Simulation summary

formula; space group; system; method; remark; result
ZnO:Mn (P6_3mc, N_Mn = 5.9×10²⁰ cm⁻³, substitutional on 1.39% of the Zn sublattice); -; periodic charge-neutral doping, pristine r2SCAN lattice constants, SOC not included; r2SCAN; not checked against measurements; "change in VBM energy due to doping, with the host atom cores as reference -0.031 eV; VBM spectral weight 90 %; manganese character of the valence band edge 0.9 %; difference in valence band edge energy between spin channels (minority minus majority) 0.029 eV; shift of the conduction band minimum on doping, referenced to the host atomic cores 0.016 eV; CBM spectral weight 100 %"
the reaction HCHO* → HCO* + H* on Mo(110) precovered with 1.7 PhEt per nm²; -; 1.75 nm² cell, PhEt: ethylbenzene; harmonic transition-state theory on RPBE//rev-vdW-DF2; "the search may have missed a lower arrangement of the layer; any barrier to entering the layer is left out"; log10 of the reactive sticking probability at 300 °C, assuming no blocking by the layer 0.0
wurtzite AlN with Sr on 8.33% of the cation sites and Si on 8.33% of the cation sites; -; stress-free, one quasi-random Al40Sr4Si4N48 cell, uniform polarization reversal through the layered hexagonal structure; r2SCAN; not checked against measurements; "switching barrier Eb 329.8 meV per formula unit; reaction energy of polarization switching, E_final − E_initial, without dopant rearrangement 1.2 meV per formula unit; half the switched polarization along c 131.1 μC cm⁻²"
monoclinic hafnium oxide; -; W at the Hf position next to a Hf-site vacancy, spin state with total moment 0 μB for defect charge -2 and 1 μB for defect charge -3; HISS; this method missed its lab check; "transition level ε(-2/-3) measured from the VBM 4.36 eV; transition level ε(-2/-3) measured down from the CBM 2.22 eV"
amorphous In3GaZn2O8 capped with amorphous HfO2; -; "Zn atom (bonded to 3 O at 1.81 to 1.94 Å; 2.4 Å from the defect's centre; 1.7 Å into the amorphous In3GaZn2O8 from the interface) at an O vacancy (charge +2; 0.1 Å into the amorphous HfO2 from the interface) in a stack"; r2SCAN ΔSCF on HSE06 geometries; "atoms' shifts narrowly missed their lab check; one small model of the interface; includes a wider rearrangement of the stack; atoms move off their sites"; Zn 2p chemical shift from the average binding energy in the bulk-like region of the amorphous In3GaZn2O8 in the absence of the defect 1.03 eV
amorphous gallium zinc oxide with an atomic Ga:Zn ratio of 1:1; -; "Zn atom (with a share of the trapped electrons; neighbours O at 1.90 and 2.01 Å; nearest metal Zn at 2.38 Å; 1.88 Å from the defect) at an O vacancy (charge 0; the missing O was bonded to 4 Zn; nearest metals Zn at 1.8 Å, Zn at 1.8 Å, Zn at 1.9 Å, Zn at 3.0 Å and Ga at 3.3 Å)"; LAK on r2SCAN geometries; "such values missed their lab check; a learned potential made the glass"; "electric quadrupole interaction constant C_Q(⁶⁷Zn) 41.8 MHz; η (EFG) 0.66"
periclase (magnesium oxide); -; Re at the Mg position, defect charge +2, spin magnetic moment 3 μB; PBEsol; -; "d_Re–O (6 nearest O) 2.05 angstrom; Re–O stretching force constant for the 6 nearest O neighbors 10.0 eV/Å²"
InAlP2:Cd (P-4m2, 12.5% of Al sites, [Cd] = 1.4×10²¹ cm⁻³); -; ordered alloy phase, periodic dopants in the neutral charge state, undoped r2SCAN lattice vectors, spin-orbit effects omitted; r2SCAN; not checked against measurements; "change in VBM energy due to doping, with the host atom cores as reference 0.116 eV; VBM spectral weight 91 %; cadmium character of the valence band edge 3.2 %; shift of the conduction band minimum on doping, referenced to the host atomic cores 0.107 eV; CBM spectral weight 96 %; projection of the CBM state onto Cd 2.1 %"
additional N atom in a-W36Si14N50; -; neglecting quantum-mechanical tunneling, mean for the set of cells; r2SCAN + harmonic transition-state theory; "not checked against measurements; an unconverged hop may be higher; one hop may have a higher saddle; leaves out a cell with no converged saddle; exchange with the host's own atoms wasn't searched, and may be easier; for H in metallic glasses such barriers are mostly above the measured ones; a learned potential made the glass; may be off by several orders of magnitude"; "log₁₀ D (D in m²/s) at 25 °C -68.2; log₁₀ D (D in m²/s) at 100 °C -55.8; log₁₀ D (D in m²/s) at 400 °C -33.9"
GaSb (gallium antimonide); F-43m, cubic; compressed along the [110] axis, cell otherwise free to relax; PBEsol; not checked against measurements; "first-peak true compressive stress of the perfect crystal 12.3 GPa; compressive engineering strain at peak stress 14 %"
WO3 (tungsten trioxide); P21/c, monoclinic; Cd at the W position; DD-RSH-CAM; a charge may not be stable; "transition level ε(+3/+2) measured from the VBM 1.53 eV; transition level ε(+3/+2) measured down from the CBM 2.33 eV; transition level ε(+2/+1) measured from the VBM 1.88 eV; transition level ε(+2/+1) measured down from the CBM 1.98 eV; transition level ε(+1/0) measured from the VBM 2.05 eV; donor ionization energy (+1/0) 1.81 eV"
(111)-oriented germanium in which every top surface atom carries one H atom; -; etch step (*Ge)Si(OH)3 + HCl(g) → *GeH + SiCl(OH)3(g) (HCl breaking the last Si-Ge back bond), cell area 1.25 nm²; RPBE//r2SCAN+rVV10; r2SCAN+rVV10 missed its lab check on barriers; "activation energy from the adsorbed state 1.37 eV; ΔETS vs. isolated reactants 1.31 eV; reverse barrier from the adsorbed products 2.00 eV"
P2O5-SiO2 glass with an atomic ratio Si:P of 8:1 (model composition Si32P4O74); -; reaction P=O + H2 → P(H)-OH of one molecule with one P=O bond, at one representative 1.45 Å bond, attacked P with P–O bond lengths of 1.45, 1.57, 1.58 and 1.58 Å, double-bonded O bound to 1 P; r2SCAN+rVV10; "this method missed its lab check on reaction energies; the glass is a bond-switching model"; product-state energy with the free molecule plus empty glass as the zero of energy (negative = more stable) 0.54 eV
amorphous In-Ga-Zn oxide (In:Ga:Zn = 1:4:1); -; "Ga atom (bonded to 4 O; 3.42 Å from the defect) at interstitial H (charge -1; as H on metal; nearest metals Ga at 1.6 Å, Ga at 2.1 Å, In at 3.1 Å, Ga at 3.3 Å and Ga at 3.4 Å)"; r2SCAN; "such values missed their lab check; a learned potential made the glass; usually not the lowest form at this charge; includes a lasting rearrangement of the glass; the sign means little, as η is near 1"; "⁷¹Ga quadrupolar coupling constant C_Q -19.1 MHz; η (EFG) 0.97"
the reaction Al(CH3CH(CH2)CH3)3Cl* → Al(CH3CH(CH2)CH3)2Cl* + CH3CH(CH2)CH3* on Al-terminated D023-ZrAl3(110); -; -; r2SCAN+rVV10//rev-vdW-DF2; this method puts whole depositions too far uphill; reaction energy E_rxn, non-interacting separate adsorbates -0.62 eV
Cu(Me-amd)(g) + H(g) → Cu(CH3NC(CH3)NCH2)(g) + H2(g); -; Me-amd: N,N'-dimethylacetamidinate; CCSD(T)//ωB97X-D3(BJ); the same calculation in ωB97M-V missed its lab check on transition metals' reaction enthalpies; enthalpy of reaction at 298 K -102.2 kJ mol⁻¹